First-principles data

Ga2Al5P4As3 (P1), neutral hydrogen interstitial defect, 28-atom supercell, referenced to the pure elements; r2SCAN; defect formation energy: 1.99 eV
Pb4SeTe3 (Pmmm), neutral Pb vacancy (site 3 of 3), 32-atom cell, from the pure elements; vdW-DF2 (remark: doubtful: it includes the strain energy of another functional's geometry); defect formation energy: 1.56 eV
Cd2Zn4S3Te3 (P3m1), neutral sulfur vacancy (next to 4 Zn), 48-atom supercell, referenced to the pure elements; PET-MAD-S 1.6 (machine-learned potential); defect formation energy: 3.60 eV
Mn2IrAl (F-43m), neutral manganese vacancy (next to 4 Ir and 4 Mn), 32-atom supercell, referenced to the pure elements; r2SCAN+rVV10 (remark: doubtful); defect formation energy: 1.02 eV
Ba2ScTaO6 (P4/mmm), neutral barium vacancy, 30-atom supercell, referenced to the pure elements; PBEsol (remark: doubtful); defect formation energy: 8.53 eV
Ca3Cu2Ga9 (C2/m), neutral gallium vacancy (8-fold site), 28-atom supercell, referenced to the pure elements; PBEsol; defect formation energy: 1.24 eV
Sc4RuIr3 (I4/mmm), neutral Ru vacancy, 32-atom cell, from the pure elements; SG4 (remark: doubtful: it includes the strain energy of another functional's geometry); defect formation energy: 1.34 eV
ordered Sr0.5Ca0.5TiN2 (P4mm), neutral strontium self-interstitial, 32-atom supercell, referenced to the pure elements; PBEsol; defect formation energy: 3.67 eV
ordered HfSe1.5Te0.5 (P2/m), neutral tellurium-on-selenium antisite defect (site 3 of 3), 24-atom supercell, referenced to the pure elements; MACE-MPA-0+D3(BJ) (machine-learned potential); defect formation energy: 0.88 eV
ordered Mg0.5Zn0.5S0.5Se0.5 (P6_3mc), neutral magnesium vacancy, 32-atom supercell, referenced to the pure elements; MS1 (remark: doubtful: it includes the strain energy of another functional's geometry); defect formation energy: 5.76 eV
Mo3VS3Te5 (P1), neutral tellurium vacancy (site 4 of 5), 24-atom supercell, referenced to the pure elements; HSE06 (remark: doubtful: it includes the strain energy of another functional's geometry); defect formation energy: 1.84 eV
Ta3Nb2TiC6 (P1), neutral carbon vacancy (site 1 of 6), 24-atom supercell, referenced to the pure elements; PET-MAD-S 1.6 (machine-learned potential); defect formation energy: 0.68 eV
CoPt6Ni5 (P4/mmm), neutral Pt vacancy (next to 2 Co, 6 Ni and 4 Pt), 48-atom cell, from the pure elements; SOGGA (remark: doubtful: it includes the strain energy of another functional's geometry); defect formation energy: 2.26 eV
ordered LiIn0.5Al0.5Se2 (I-42m), neutral indium vacancy, 40-atom supercell, referenced to the pure elements; HSE06 (remark: doubtful: it includes the strain energy of another functional's geometry); defect formation energy: 4.80 eV
SnHf2MoS8 (C2/m), neutral tin-on-hafnium antisite defect, 24-atom supercell, referenced to the pure elements; LAK (remark: doubtful: it includes the strain energy of another functional's geometry); defect formation energy: 4.09 eV
trigonal gadolinium trihydride, neutral hydrogen vacancy (9-fold site), 24-atom supercell, Gd-rich conditions; PET-OMat-S (machine-learned potential); defect formation energy: -0.09 eV
Ge3Sb2Se3Te3 (P1), neutral tellurium vacancy (next to 6 Sb), 33-atom supercell, referenced to the pure elements; HSE06 (remark: doubtful: it includes the strain energy of another functional's geometry); defect formation energy: 1.44 eV
MgWPd6 (P4/mmm), neutral palladium vacancy (next to 2 Mg, 8 Pd and 2 W), 32-atom supercell, referenced to the pure elements; PBEsol; defect formation energy: 2.21 eV
TlI-type thallium(I) bromide, neutral thallium vacancy, 24-atom supercell, Br-rich conditions; SCAN (remark: doubtful: it includes the strain energy of another functional's geometry); defect formation energy: 0.22 eV
ordered Cd0.25Zn0.75S0.5Se0.5 (P-4m2), neutral cadmium self-interstitial, 32-atom supercell, referenced to the pure elements; r2SCAN; defect formation energy: 3.44 eV
Y5Si3 (I4/mcm), neutral silicon vacancy (10-fold site), 32-atom supercell, Y-rich conditions; HSE06 (remark: doubtful: it includes the strain energy of another functional's geometry); defect formation energy: 1.44 eV
Ti2V2CrC5 (R3m), neutral carbon vacancy (next to 3 Cr and 3 V), 40-atom supercell, referenced to the pure elements; r2SCAN (remark: doubtful: it includes the strain energy of another functional's geometry); defect formation energy: -0.44 eV
CoPd12In3 (P4/mmm), neutral palladium vacancy (site 3 of 5), 32-atom supercell, referenced to the pure elements; PBEsol; defect formation energy: 1.30 eV
Ca3La2 (R-3m), neutral calcium vacancy (next to 9 Ca and 3 La), 35-atom supercell, Ca-rich conditions; r2SCAN; defect formation energy: 1.28 eV
TaNbAgS4, neutral silver-on-niobium antisite defect in a sheet, 28-atom supercell, referenced to the pure elements; HSE06 (remark: doubtful: it includes the strain energy of another functional's geometry); defect formation energy: 5.00 eV
ZrPd9Sb2 (P4/mmm), neutral oxygen interstitial defect, 24-atom supercell, referenced to the pure elements; LAK (remark: doubtful: it includes the strain energy of another functional's geometry); defect formation energy: -0.83 eV
Pt2CuAl3 (P-4m2), neutral aluminum vacancy (next to 4 Pt), 24-atom supercell, referenced to the pure elements; PET-OMAD-S (machine-learned potential); defect formation energy: 2.54 eV
PdAu14In (Amm2), neutral Au vacancy (site 1 of 7), 32-atom cell, from the pure elements; r2SCAN; defect formation energy: 0.39 eV
TiTa3Co8 (P-4m2), neutral tantalum vacancy (next to 12 Co and 4 Ta), 24-atom supercell, referenced to the pure elements; r2SCAN; defect formation energy: 2.39 eV
ordered GeSe0.4Te0.6 (Cm), neutral germanium vacancy (site 4 of 5), 30-atom supercell, referenced to the pure elements; r2SCAN; defect formation energy: 0.38 eV
K3Pt2O4 (Cmcm), neutral platinum vacancy (site 2 of 2), 36-atom supercell, referenced to the pure elements; PBEsol; defect formation energy: 1.88 eV
RbNiC2N2Cl (I4/mmm), neutral Cl-on-N antisite, 28-atom cell, from the pure elements; r2SCAN; defect formation energy: 5.41 eV